DFT results

mBEEF run on diplatinum silicide (Pt2Si) (I4/mmm, #139), Hf substitutional on Pt, on 1 of 16 sublattice sites (remark: doubtful) finished: substitution energy = 1.28 eV